Calculations on the gas-phase reaction MoF6 + cyclo[NHSiH2NHSiH2] → Mo(cyclo[NSiH2NHSiH2])F5 + HF (second reactant: a molecular model of a silazane ring of two Si; surface modeled: silicon nitride) with PBE0-D3(BJ)//ωB97X-D3(BJ) (remark: not checked against measurements; a structure keeps a stray imaginary mode) yield an enthalpy change of the reaction at 298 K of -4.6 kJ mol⁻¹. With r2SCAN-D4//ωB97X-D3(BJ), we obtain for the gas-phase reaction MoO2Br2 + SiF(OH)(OSiH3)2 → MoO(OSiF(OSiH3)2)(OH)Br2 (second reactant: a molecular model of a silanol beside a fluoride; surface modeled: silica) (remark: not checked against measurements) an enthalpy change of the reaction at 298 K of -25.6 kJ mol⁻¹. Calculations on the gas-phase addition MoOCl3 + H2O → Mo(OH)2Cl3 with CCSD(T)//ωB97X-D3(BJ) (remark: not checked against measurements) yield an enthalpy change of the reaction at 298 K of 21.3 kJ mol⁻¹. With RPBE//PBE0-D3(BJ), we obtain for the gas-phase reaction Pt(CH3)3Cp → Pt(CH3)Cp + C2H6 (remark: not checked against measurements; a ground state's spin is unsure) a reaction enthalpy ΔrH at T = 298 K of 34.0 kJ mol⁻¹. Calculations on the gas-phase insertion TiBr4 + SiCl2 → Ti(SiBrCl2)Br3 with CCSD(T)//ωB97X-D3(BJ) (remark: the same calculation in ωB97M-V missed its lab check on transition metals' reaction enthalpies) yield an enthalpy change of the reaction at 298 K of -71.5 kJ mol⁻¹. With ωB97M-V//ωB97X-D3(BJ), we obtain for gas-phase ligand exchange between CuCl and Al(CH₃)₃ to form Cu(CH₃) and Al(CH₃)₂Cl (remark: not checked against measurements) an enthalpy change of the reaction at 298 K of -26.0 kJ mol⁻¹, a ΔG_rxn (100 °C, 1 bar) of -27.9 kJ mol⁻¹, a ΔG_rxn (200 °C, 1 bar) of -28.7 kJ mol⁻¹, a ΔG_rxn (300 °C, 1 bar) of -29.4 kJ mol⁻¹ and a ΔG_rxn (400 °C, 1 bar) of -30.2 kJ mol⁻¹. Calculations on the gas-phase reaction Rh(cod)Cp → RhCp + cod (cod: 1,5-cyclooctadiene) with optB88-vdW//PBE0-D3(BJ) (remark: not checked against measurements) yield a reaction enthalpy ΔrH at T = 298 K of 372.5 kJ mol⁻¹. With r2SCAN-D4//PBE0-D3(BJ), we obtain for the gas-phase reaction SiH2(NMe2)2 + HF → SiH2F(NMe2) + HNMe2 (remark: not checked against measurements) a reaction enthalpy ΔHr at T = 298 K of -87.3 kJ mol⁻¹. Calculations on the gas-phase reaction Pd(acac)2 + HF → PdF(acac) + Hacac (acac: acetylacetonato) with PBE0-D3(BJ) (remark: not checked against measurements) yield a reaction enthalpy ΔHr at T = 298 K of 151.2 kJ mol⁻¹ and a reaction entropy at a temperature of 298 K and a pressure of 1 bar of 76 J/(mol K). Calculations on the gas-phase reaction Al(CH3)ClF → Al(CH3)Cl + F with r2SCAN+rVV10//PBE0-D3(BJ) (remark: not checked against measurements) yield a reaction enthalpy ΔrH at T = 298 K of 648.7 kJ mol⁻¹. With ωB97M-V//ωB97X-D3(BJ), we obtain for the gas-phase reaction MoCl5 + SiH3OSiOSiH3 → Mo(SiCl(OSiH3)2)Cl4 (second reactant: a molecular model of a twofold Si, which is a silylene; surface modeled: silica) (remark: not checked against measurements; the new group bends back onto the metal, which a surface may not allow) an enthalpy change of the reaction at 298 K of -223.7 kJ mol⁻¹, a ΔG_rxn (100 °C, 1 bar) of -147.4 kJ mol⁻¹, a ΔG_rxn (200 °C, 1 bar) of -126.7 kJ mol⁻¹, a ΔG_rxn (300 °C, 1 bar) of -106.1 kJ mol⁻¹ and a ΔG_rxn (400 °C, 1 bar) of -85.7 kJ mol⁻¹. Calculations on the gas-phase reaction SiF2 → SiF + F with PBE0-D3(BJ) yield a reaction enthalpy ΔrH at T = 298 K of 621.4 kJ mol⁻¹ and an entropy change on reaction at a temperature of 298 K and a pressure of 1 bar of 128 J/(mol K). With r2SCAN-D4//PBE0-D3(BJ), we obtain for the gas-phase reaction Y(OtBu)3 + H2O → Y(OH)(OtBu)2 + tBuOH (remark: not checked against measurements) a reaction enthalpy ΔHr at T = 298 K of 7.2 kJ mol⁻¹. Calculations on the gas-phase reaction Al(CH3CH2CH2CH2)(CH3)2 → Al(CH3CH2CH2CH2)(CH3) + CH3 with CCSD(T)//PBE0-D3(BJ) (remark: not checked against measurements) yield a reaction enthalpy ΔrH at T = 298 K of 345.8 kJ mol⁻¹. With r2SCAN-D4//PBE0-D3(BJ), we obtain for the gas-phase reaction Zr(N(CH3)2)3Cp → Zr(N(CH3)2)3 + Cp (remark: not checked against measurements) a reaction enthalpy ΔrH at T = 298 K of 379.6 kJ mol⁻¹. Calculations on the gas-phase reaction Cu(hfac)(vtms) → Cu(hfac) + vtms (hfac: hexafluoroacetylacetonate, vtms: vinyltrimethylsilane, SiC5H12) with r2SCAN-D4//PBE0-D3(BJ) (remark: not checked against measurements) yield a reaction enthalpy ΔrH at T = 298 K of 215.1 kJ mol⁻¹.